According to r2SCAN meta-GGA, ScRh3Zn2 [P-3m1] has a plasma frequency of 5.43 eV, a Fermi velocity v$_F$ (rms) of 6.01 ×10⁵ m/s, a resistivity–mean free path product (ρλ) of 10.3 ×10⁻¹⁶ Ω m², an ω$_p$,min of 5.14 eV, a largest principal plasma frequency of 5.58 eV and a resistivity × MFP along the best axis of 9.96 ×10⁻¹⁶ Ω m².
According to r2SCAN meta-GGA, SnCu$_4$Ca$_2$Sb$_3$ [P-4m2, no. 115] has a plasma frequency of 4.05 eV, a Fermi velocity v$_F$ (rms) of 7.12 ×10⁵ m/s, a resistivity–mean free path product (ρλ) of 23.1 ×10⁻¹⁶ Ω m², an ω$_p$,min of 1.89 eV, a largest principal plasma frequency of 4.77 eV and a resistivity × MFP along the best axis of 17.2 ×10⁻¹⁶ Ω m².
At the r2SCAN meta-GGA level, FePdAl2 [P4/mmm] shows a plasma frequency of 4.06 eV, a Fermi velocity v$_F$ (rms) of 5.80 ×10⁵ m/s, a resistivity–mean free path product (ρλ) of 18.1 ×10⁻¹⁶ Ω m², an ω$_p$,min of 2.41 eV, a largest principal plasma frequency of 4.67 eV and a resistivity × MFP along the best axis of 13.7 ×10⁻¹⁶ Ω m².
At the r2SCAN meta-GGA level, LaAu2GaAl [P4/nmm] shows a plasma frequency of 5.03 eV, a Fermi velocity v$_F$ (rms) of 6.20 ×10⁵ m/s, a resistivity–mean free path product (ρλ) of 13.1 ×10⁻¹⁶ Ω m², an ω$_p$,min of 4.51 eV, a largest principal plasma frequency of 5.27 eV and a resistivity × MFP along the best axis of 11.8 ×10⁻¹⁶ Ω m².